Computed values

Task: estimate the LAK on r2SCAN geometries result for a Ga atom (bonded to 4 O; 3.90 Å from the defect) at an O vacancy holding one H (charge +1; as H on metal; the missing O was bonded to 2 Ga and 1 Zn; nearest metals Ga at 1.8 Å, Zn at 1.8 Å, Ga at 2.9 Å, Zn at 3.8 Å and Ga at 3.9 Å) in InGaZnO4 (amorphous) (remark: such values missed their lab check; a learned potential made the glass).
Answer: quadrupole coupling C_Q of ⁷¹Ga -8.6 MHz